{"formula": "beta-Ga2O3", "sg": "C2/m", "case": "Be on Ga's site next to interstitial Li, charge +1, spin 1/2, on the Ga site with 4 O at a mean 1.84 Å, about Cs symmetry, nucleus: Li with 4 O at 1.78 to 1.97 Å, 1 Be at 2.34 Å and 1 Ga at 2.36 Å, part of the defect, 1.97 Å from the atom with the most spin", "xc": "PBEsol on HSE06 geometries", "isotropic HFCC of ⁷Li [MHz]": -1.00, "axial component b of the ⁷Li hyperfine tensor (A∥ = A_iso + 2b) [MHz]": 1.97, "nuclear quadrupole coupling constant of lithium-7 [MHz]": -0.15, "atomic spin population (Voronoi partitioning) [electrons]": -0.001}
{"formula": "periclase (magnesium monoxide)", "case": "defect pair of substitutional lithium on the magnesium site and substitutional scandium on the magnesium site (Li_Mg–Sc_Mg), charge +1, spin 1/2, about Cs symmetry, nucleus: Li with 6 O at 1.95 to 2.32 Å, part of the defect, 2.32 Å from the atom with the most spin", "xc": "HSE", "remark": "HSE06, which gave the structure, may spread the hole too far", "isotropic HFCC of ⁷Li [MHz]": -5.58, "axial component b of the ⁷Li hyperfine tensor (A∥ = A_iso + 2b) [MHz]": 1.80, "nuclear quadrupole coupling constant of lithium-7 [MHz]": -0.05, "atomic spin population (Voronoi partitioning) [electrons]": -0.001, "local s-channel spin population (PAW-sphere projection) [electrons]": -0.001, "p-orbital spin population in the atom's PAW sphere [electrons]": -0.001}